Calculated properties

| Crystal | Symmetry | Method | Mean distance from Sc to its 7 nearest neighbours [Å] | Mean distance from Nd to its 7 nearest neighbours [Å] |
|---|---|---|---|---|
| NdSc3O8 | Cm | DFT (PBEsol) | 2.194 | 2.334 |